First-principles data

According to HSE06, YTaBi2O8 (Immm) (remark: doubtful: it includes the strain energy of another functional's geometry) has an energy relative to the Cmmm ordering of -19.41 meV atom⁻¹.